HCOOH* → CHOH* + O* on Rh(111) precovered with 3.0 PF<sub>3</sub>/nm², surface cell area 1.01 nm² by harmonic transition-state theory on RPBE//rev-vdW-DF2 (remark: the barrier may be too high, as the path starts above the reactants' lowest state; any barrier to entering the layer is left out) → log10 of the reaction probability per collision from the gas (300 °C, if the layer doesn't block it) -15.7
Ir(acac)3* → Ir(acac)2* + acac* step on iridium (111) bearing 3.7 adsorbed CH<sub>3</sub> per nm², 1.61 nm² cell, acac: acetylacetonate by harmonic transition-state theory on optB88-vdW//rev-vdW-DF2 (remark: the same calculation in rev-vdW-DF2 missed its lab check on clean surfaces' barriers; any barrier to entering the layer is left out; DFT didn't follow the whole path; may be too fast, as any rise to the separated fragments isn't counted) → log10 of the reaction probability per collision from the gas (300 °C, if the layer doesn't block it) -8.9
MoOCl<sub>3</sub>* → MoOCl<sub>2</sub>* + Cl* on Mo(110) precovered with 10.7 NH/nm², surface cell area 1.12 nm² by harmonic transition-state theory on rev-vdW-DF2 (remark: this method missed its lab check on clean surfaces' barriers; the layer rearranges into a higher form than its reference, and a lower one may exist; may be too fast, as any rise to the separated fragments isn't counted) → log10 of the reaction probability per collision from the gas (300 °C, if the layer doesn't block it) 0.0
reaction Ru(Me-amd)2(CO)2* → Ru(Me-amd)2(CO)* + CO* on Ru(0001) precovered with 1.9 Me-amd per nm², 1.59 nm² cell, Me-amd: N,N'-dimethylacetamidinate by harmonic transition-state theory on RPBE//rev-vdW-DF2 (remark: no saddle, as the path falls straight to the products; may be too fast, as any rise to the separated fragments isn't counted) → log10 of the reaction probability per collision from the gas (300 °C, if the layer doesn't block it) -32.4